First-principles data

Calculations on the recoil ejection of H from the surface of (100)-oriented Si (2×1 reconstruction, starting termination of one H per dimer atom, subsequent HF uptake of 0.8 nm⁻²) (H atom 0.01 Å below the topmost atom, with 1 H-Si bond to the surface, 3.705 eV recoil along the outward surface normal, 1.18 nm² cell, 0 K, single trajectory) with r²SCAN molecular dynamics yield a kinetic energy of the H along the normal (at 2.13 fs) of 2.61 eV, a kinetic energy of the H along the normal (at 4.93 fs) of 1.19 eV, a kinetic energy of the H along the normal (at 9.13 fs) of 0.52 eV and a kinetic energy of the H along the normal (at 15.16 fs) of 0.25 eV.
Calculations on Ca on the Ga site adjacent to interstitial Ga in monoclinic gallia (charge +1, spin 1/2, on the Ga site with 6 O at a mean 2.00 Å, about C1 symmetry, nucleus: Ga with 4 O at 1.86 to 1.93 Å and 1 Ga at 2.47 Å, part of the defect, 2.47 Å from the atom with the most spin) with DD-PBE0 on HSE06 geometries (remark: this charge is never the stable one) yield a quadrupole coupling eQVzz/h of ⁶⁹Ga of 23.8 MHz and a net spin on the atom (in its Voronoi cell) of 0.185 electrons.
With LAK ΔSCF on r²SCAN geometries, we obtain for an O atom (of a hydroxyl; neighbours Ga at 1.85 Å (which has 4 O), Zn at 1.97 Å (4 O); H at 0.984 Å; 0.98 Å from the defect) at interstitial H (charge +1; as a hydroxyl; nearest metals Ga at 2.4 Å, Zn at 2.5 Å, Ga at 2.6 Å, Zn at 3.1 Å and Zn at 3.1 Å) in a-GaZnO (Ga:Zn = 1:1) (remark: a learned potential made the glass; includes a lasting rearrangement of the glass; without the cell's charged background, about 0.2 eV higher per unit of positive charge) a core-level O 1s binding-energy shift (relative to its element's mean in the defect-free film) of 1.34 eV.
With r2SCAN, we obtain for argon at the coincidence-lattice interface of copper (111) with the nitrogen-terminated (111) face of TiN (substitution at the most open Cu site, coverage one solute per 0.66 nm², 4 and 3 surface cells matched, relative rotation 30°, TiN strained -2.4% and -2.4%) (remark: not checked against measurements; an idealized interface, with no sites tried inside the TiN) a segregation energy from a substitutional site in bulk Cu (negative if bound) of 0.27 eV.
Calculations on an interstitial As atom in ordered Ga0.25Al0.75P (P-43m, no. 215) (alloy with an ordered atomic arrangement) with DD-RSH-CAM (remark: a charge may not be stable; a lower state may be missing; the guest may have taken a host atom's site; a further charge may be stable; this method missed its lab check) yield a highest stable charge of 4 e.
Calculations on V_O near the interface of amorphous HfO2 deposited on monolayer WSe2 (distance to interface 1 = 2.0 Å, in a-HfO2, Hf coordination number 3) with HSE06+D3(BJ) (remark: one site in one model; a metastable level; this method missed its lab check) yield a transition level above valence band of monolayer WSe2 (+1/0) of 1.61 eV, a transition level below conduction band of monolayer WSe2 (+1/0) of 0.14 eV, a transition level above valence band of amorphous HfO2 (+1/0) of 3.96 eV and a transition level below conduction band of amorphous HfO2 (+1/0) of 1.59 eV.
Calculations on a lone nitrogen adatom on otherwise adsorbate-free β-Si3N4(0001) with HSE06+D3(BJ)//r²SCAN+rVV10 (remark: not checked against measurements; the surface is metastable, as it has a lower form) yield an adsorption energy from the free atom (negative if bound) of -3.521 eV.
With HSE06, we obtain for K on the Sc site in C-type scandium(III) oxide (substitutional site 8a, coordination number 6 with O ligands, mean bond length at the site 2.12 Å) (remark: a charge may not be stable) a zero phonon line (electron capture at charge -1) of 4.61 eV, a relaxation energy (electron capture at charge -1) of 1.44 eV, a mean phonon energy (electron capture at charge -1) of 62 meV, a lower bound on the Huang Rhys factor (electron capture at charge -1) of 23.4, a classical barrier to nonradiative capture (electron capture at charge -1) of 1.74 eV and an emission peak if radiative (electron capture at charge -1) of 3.17 eV.
With LAK on r²SCAN geometries, we obtain for an In atom (bonded to 5 O; to 6 O without the defect; 2.50 Å from the defect) at an O vacancy holding one H (charge +1; as H on metal; the missing O was bonded to 1 In and 2 Ga; nearest metals Ga at 1.6 Å, Ga at 2.0 Å, In at 2.5 Å, Ga at 3.3 Å and Ga at 3.6 Å) in amorphous In-Ga oxide (In:Ga = 1:5) (remark: such values missed their lab check, which had only other elements; a learned potential made the glass; the sign means little, as η is near 1) a quadrupole coupling C_Q of ¹¹⁵In of -281 MHz.
Calculations on the reaction Sn-O + NH3 → Sn-NH2 + H-O of one molecule with one Sn-O bond in amorphous SnO2 (at one 2.07 Å bond picked as typical, with the attacked Sn bonded to 5 O, and the leaving O to 3 Sn at angles of 113° and 128° to the bond) with rev-vdW-DF2 on r²SCAN+rVV10 geometries (remark: the same calculation in r2SCAN+rVV10 missed its lab check on reaction energies; a learned potential made the glass; other bonds change too; the search is unsure in glasses with a metal; the attacked bond doesn't fully break; includes a lasting rearrangement of the glass) yield a reaction energy (from the free gas and the empty glass, negative if favourable) of 2.45 eV.
With HISS, we obtain for Be on the Zr site in monoclinic zirconium oxide (P21/c, no. 14) (total spin moment of 1 μB in the -1 charge state and 0 μB in the -2 charge state) (remark: it has rearranged away from the named sites; one charge is never the lowest (negative U); such values missed their lab check) a relaxation energy (charge -1, from the geometry of charge -2) of 1.37 eV, a Huang Rhys factor (charge -1, from the geometry of charge -2) of 32, an effective phonon energy (charge -1, along the -1/-2 configuration coordinate) of 38 meV, a relaxation energy (charge -2, from the geometry of charge -1) of 1.57 eV, a Huang Rhys factor (charge -2, from the geometry of charge -1) of 34 and an effective phonon energy (charge -2, along the -1/-2 configuration coordinate) of 43 meV.
With rev-vdW-DF2, we obtain for a 2-atom Nb cluster on bare MgO(100) (lowest form found, unreacted with the surface) (remark: the same calculation in r2SCAN+rVV10 missed its lab check; the program warned about an electronic state; a cluster changed between flat and heaped in this method; the heaped form may be barely stable, or a saddle) a binding energy per atom against free atoms (positive if bound) of 3.83 eV.
With LAK on r²SCAN geometries, we obtain for a Zn atom (bonded to 4 O; 1.83 Å from the defect) at an O vacancy (charge +2; the missing O was bonded to 1 In and 3 Zn; nearest metals Zn at 1.8 Å, Zn at 2.0 Å, Zn at 2.2 Å, In at 2.4 Å and Ga at 3.5 Å) in amorphous In-Ga-Zn oxide (In:Ga:Zn = 1:1:4) (remark: such values missed their lab check; a learned potential made the glass) a quadrupole coupling C_Q of ⁶⁷Zn of 18.2 MHz.
Calculations on the reaction Mg(CH3COO)* + Cl* → Mg vacancy + MgCl(CH3COO)(g) at a top Mg atom (originally bonded to 5 Cl) on MgCl2(10-14) surface (surface unit cell of 1.56 nm²) with RPBE//r²SCAN+rVV10 (remark: not checked against measurements) yield a desorption energy of the etch product of 1.53 eV.
Calculations on an As-on-Ga antisite adjacent to S on the As site in ZB gallium(III) arsenide (charge +1, atom: Ga with 1 S at 2.36 Å and 3 As at 2.42 to 2.46 Å, 2.4 Å from the defect) with r2SCAN yield a Bader charge of Ga (ground state) of 0.78 e and a change in the Bader charge of Ga (from the perfect crystal) of 0.11 e.
Calculations on Fe on the Ti site in anatase titania (total spin moment of 4 μB in the +2 charge state and 3 μB in the +1 charge state) with HSE06 + one-dimensional multiphonon theory (remark: the same atoms are lower as another defect; the spin is unsure; the carrier changes its orbital on the way; the host also self-traps holes; from an extrapolated curve; such values missed their lab check badly, and real capture can be far faster) yield a direct multiphonon capture cross-section at 300 K (hole capture at charge +1) of 1.8e-15 cm², a direct multiphonon capture cross-section at 150 K (hole capture at charge +1) of 1.2e-15 cm², a direct multiphonon capture cross-section at 450 K (hole capture at charge +1) of 2e-15 cm², a direct multiphonon capture coefficient at 300 K (hole capture at charge +1) of 1.7e-08 cm³/s and an activation energy of the capture cross-section near 300 K (hole capture at charge +1) of 0.01 eV.
With HSE06 on r²SCAN geometries, we obtain for an In atom (bonded to 6 O; to 7 O without the defect; 2.93 Å from the defect) at interstitial H (charge +1; as a hydroxyl; nearest metals Ga at 2.3 Å, In at 2.7 Å, In at 2.7 Å, In at 2.9 Å and In at 2.9 Å) in amorphous In-Ga-Zn oxide (In:Ga:Zn = 3:1:2) (remark: such values missed their lab check, which had only other elements; a learned potential made the glass; includes a lasting rearrangement of the glass) a quadrupole coupling C_Q of ¹¹⁵In of -196 MHz.
With LAK on r²SCAN geometries, we obtain for an O atom (bonded to 1 In and 2 Ga; 2.80 Å from the defect) at an O vacancy (charge +2; the missing O was bonded to 1 In and 2 Ga; nearest metals Ga at 1.8 Å, In at 2.1 Å, Ga at 2.6 Å, Ga at 3.2 Å and In at 3.3 Å) in amorphous In-Ga oxide (In:Ga = 1:2) (remark: such values missed their lab check; a learned potential made the glass; includes a lasting rearrangement of the glass) a quadrupole coupling C_Q of ¹⁷O of 5.12 MHz.
With ωB97M-V/SMD//B3LYP-D4, we obtain for water-induced Si–Br bond scission in the Si(SiH3)3–Br cluster model of post-halogen-etch Si in aqueous media (1 extra explicit H2O, pure water, associative mechanism) (remark: this method missed its lab check; the change with temperature is unreliable; rough, as its top isn't a saddle) a Gibbs energy barrier at 80 °C (largest rise from the reactants or any minimum reached first) of 73.6 kJ/mol, a log10 of the Eyring rate per bond in s⁻¹ (80 °C, in pure water) of 2.0, a Gibbs energy barrier at 160 °C (largest rise from the reactants or any minimum reached first) of 85.1 kJ/mol and a log10 of the Eyring rate per bond in s⁻¹ (160 °C, in pure water) of 2.7.
With TASK, we obtain for an O vacancy in the interfacial region between an amorphous Al2O3 film and the ZnO(11-20) substrate (distance from interface 2 into ZnO = 5.6 Å, 4 bonds to Zn) (remark: one site in one model; the same calculation in HSE06 missed its lab check) an effective correlation energy U (charge +1) of -0.77 eV.
With r²SCAN ΔSCF, we obtain for Ti on Hf's site next to Zr on Hf's site in monoclinic HfO2 (P21/c) (charge 0, atom: O with 1 Ti at 1.92 Å, 1 Zr at 2.09 Å and 1 Hf at 2.16 Å, 1.9 Å from the defect) (remark: such values missed their lab check) a core-level O 1s binding-energy shift (relative to the same site in the perfect crystal) of -0.05 eV, a core-level O 1s binding-energy shift (relative to the mean over O's sites in the perfect crystal) of -0.29 eV, an initial-state part of the O 1s shift (relative to the same site in the perfect crystal) of 0.29 eV and a final-state (screening) part of the O 1s shift (relative to the same site in the perfect crystal) of -0.34 eV.
Calculations on hexafluorobutadiene on a clean Ta(110) surface (coverage 0.81 × 10¹⁴ cm⁻², molecular state) with r²SCAN+rVV10 (remark: at best metastable, as a reacted form is lower in r2SCAN+rVV10) yield a shortest bond from adsorbate F to surface Ta of 2.54 Å and a largest change in C-F bond length on adsorption of 0.029 Å.
Calculations on Ag on the Ge site in rutile germanium oxide (P42/mnm, no. 136) (charge +1, atom: Ge with 6 O at 1.86 to 1.90 Å, 3.5 Å from the defect) with HSE06 ΔSCF on r²SCAN geometries (remark: such values missed their lab check) yield a core-level Ge 2p binding-energy shift (relative to the perfect crystal) of 0.25 eV.
With binary-encounter-Bethe (BEB) theory on G0W0 levels//ωB97X-D3(BJ), we obtain for gaseous CH3I (name: iodomethane) (remark: this method missed its lab check) a peak total electron-impact ionization cross section of 8.84 Å².
Calculations on a C atom (in C4H9O2Sb; bonded to 2 H, O and C) of the adsorbed product of the step O-Sb(OEt)2* + H → O-Sb(OEt)(OCHMe)* + H2 (earlier: Sb(OEt)3 binds at O-H and loses OEt as EtOH) on α-cristobalite SiO2(101) with 4.9 single silanols per nm² (coverage 0.61 per nm²) with r²SCAN ΔSCF on r²SCAN+rVV10 geometries (remark: not checked against measurements; the product may have lower forms; less sure, as electrons probably drifted into a level that the hole pulls down) yield a core-level C 1s binding-energy shift (relative to C bonded to 2 H, O and C in gaseous Sb(OEt)3) of 0.19 eV and a final-state (screening) part of the C 1s shift (relative to C bonded to 2 H, O and C in gaseous Sb(OEt)3) of -0.50 eV.
With DD-RSH-CAM + a hydrogenic model with r²SCAN's band mass, we obtain for Sn on the Al site in ordered AlSb0.5As0.5 (P-4m2, no. 115) (alloy with an ordered atomic arrangement) (remark: spin-orbit coupling matters here, and is left out; this method missed its lab check) a transition level above valence band (+1/0) of 1.40 eV and a transition level below conduction band (+1/0) of 0.02 eV.
With PBEsol, we obtain for Mg at the (21-31) twin boundary in hcp Ru (one solute atom per 0.93 nm²) (remark: only its sign in r2SCAN was checked against measurements) a Rice-Wang change in the work of separation per solute atom (negative if embrittling) (solute at its most stable site on either fracture surface) of -1.85 eV.
With r2SCAN, we obtain for substitutional B on the Si site with added H near the HfO2/Si(001) interface (depth 3.1 Å in the Si, upper (001) face against HfO2, interface 1) (remark: one site in one model; not checked against measurements) a binding energy (positive if bound) relative to a free H atom (charge -1 before and after) of 1.30 eV.
With HSE06 ΔSCF on r²SCAN+rVV10 geometries, we obtain for a C atom (in C6H15InN; bonded to 2 H, N and C) of the adsorbed product of the step O-H* + InMe2(dmp) → O-InMe(dmp)* + CH4 (dmp = 3-dimethylaminopropyl) on hydroxyl-covered wurtzite-type ZnO(0001) bearing 5.6 bridge-bonded OH groups per square nanometer (adsorption density 0.92 nm⁻²) (remark: its lab check passed, but had no case like this; the slab has an unscreened polarization field; the slab's own field lowers the top's lines by roughly 0.2 eV against the substrate's; the product may have lower forms) a core-level C 1s binding energy (from the vacuum level of the adsorbate-free surface, calibrated to one measured line) of 289.43 eV.
With collision-limit rate theory on ωB97M-V//ωB97X-D3(BJ), we obtain for the bimolecular gas-phase exchange ZrH2F2 + AlH3 → ZrH3F + AlH2F (remark: not checked against measurements; no saddle was found, and the real rate may be far lower; the pair may be trapped as a complex) a log10 of an upper bound on the reaction probability per collision (100 °C, high-pressure limit) of -7.1, a log10 of an upper bound on the reaction probability per collision (200 °C, high-pressure limit) of -5.5, a log10 of an upper bound on the reaction probability per collision (300 °C, high-pressure limit) of -4.5 and a log10 of an upper bound on the reaction probability per collision (400 °C, high-pressure limit) of -3.8.
With r²SCAN on HSE06 geometries, we obtain for a substitutional Mn atom in carbon (C) (Fd-3m, no. 227) (charge state 0, S = 1/2, approximately D2d symmetry) a net spin on all the C atoms of -0.01 electrons and a net spin on all the Mn atoms of 1.01 electrons.
With r²SCAN+rVV10, we obtain for the band of the C-C stretch of CH bonded to two C and W (mixed with the bend of CH bonded to two C and W; bend of CH bonded to two C and two W; the 3rd highest in wavenumber of 3 such; one mode per cell) at the reacting site after the step aniline → NHPh* + H* (aniline dissociates at a bond to H) on bare W(110) (1.1 nm² cell) (remark: not checked against measurements; the product may have lower forms) an infrared intensity (per cell, field normal to the surface) of 0.8 km/mol.